Simulation summary

Crystal & Space group & Case & Functional & Remark & Result \\
\hline
La4N2O3 & C2/m & - & DFT-r2SCAN & doubtful & directional harmonic mean hole mass ⟨1/m$_h$*⟩⁻¹ 1.360 m0 \\
Al5As3Sb2 & Imm2 & - & optPBE-vdW & - & directional harmonic mean hole mass ⟨1/m$_h$*⟩⁻¹ 0.318 m0 \\
Cd$_4$Mg$_3$ZnO$_8$ & P1 & - & DFT-r2SCAN & doubtful & directional harmonic mean hole mass ⟨1/m$_h$*⟩⁻¹ 0.753 m0 \\
Be$_3$ZnTe$_2$S$_2$ & Cmm2 & - & WC & - & directional harmonic mean hole mass ⟨1/m$_h$*⟩⁻¹ 0.322 m0; mixing enthalpy with respect to P$\bar{4}$3m Be$_3$ZnTe$_4$ and P$\bar{4}$3m Be$_3$ZnS$_4$ 89.09 meV per atom \\
Hg2Zn8S2Te7Se & C2 & - & DFT-r2SCAN & - & directional harmonic mean hole mass ⟨1/m$_h$*⟩⁻¹ 0.226 m0; median energy of optical transitions 4.698 eV; mixing enthalpy with respect to I$\bar{4}$m2 HgZn$_4$SSe$_4$ and I$\bar{4}$m2 HgZn$_4$STe$_4$ 8.381 meV per atom \\
YBiO$_4$ & C2/c & - & DFT-PBEsol & - & directional harmonic mean hole mass ⟨1/m$_h$*⟩⁻¹ 2.775 m0; G$_H$ 58.86 GPa; E$_{Hill}$ 154.3 GPa; Voigt-Reuss-Hill Poisson ratio ν$_{VRH}$ 0.311; polycrystalline longitudinal sound velocity 5.289 km/s \\
BeZnGe2N4 & Ama2 & - & DFT-PBEsol & - & directional harmonic mean hole mass ⟨1/m$_h$*⟩⁻¹ 1.513 m0 \\
BaCuAs & P2$_1$3 & - & DFT-r2SCAN & - & directional harmonic mean hole mass ⟨1/m$_h$*⟩⁻¹ 0.857 m0 \\
YCuS$_2$ & P3m1 & - & DFT-r2SCAN & - & directional harmonic mean hole mass ⟨1/m$_h$*⟩⁻¹ 0.550 m0 \\
AgHS & Aem2 & free-standing 2D crystal, 1 layer thick & r2SCAN+D3(BJ) & - & directional harmonic mean hole mass ⟨1/m$_h$*⟩⁻¹ 0.463 m0 \\
HfRe$_2$S$_3$Se$_2$Te & Cm & - & rev-vdW-DF2 & - & directional harmonic mean hole mass ⟨1/m$_h$*⟩⁻¹ 1.569 m0 \\
CdInSbS & R3m & - & DFT-HSE06 & doubtful: the gap is so narrow that the bands may be inverted & directional harmonic mean hole mass ⟨1/m$_h$*⟩⁻¹ 0.111 m0 \\
Ca$_2$MgS$_3$ & Immm & - & DFT-r2SCAN & - & directional harmonic mean hole mass ⟨1/m$_h$*⟩⁻¹ 0.542 m0 \\
HfZrS$_3$Se & C2/m & free-standing 2D crystal, 5-layer slab & r2SCAN+D3(BJ) & - & directional harmonic mean hole mass ⟨1/m$_h$*⟩⁻¹ 0.248 m0 \\
NaLiMn2Cl6 & R3 & - & DFT-PBEsol & doubtful & directional harmonic mean hole mass ⟨1/m$_h$*⟩⁻¹ 3.434 m0 \\
MgAgCl3 & R-3 & - & r2SCAN-L & doubtful & directional harmonic mean hole mass ⟨1/m$_h$*⟩⁻¹ 2.501 m0 \\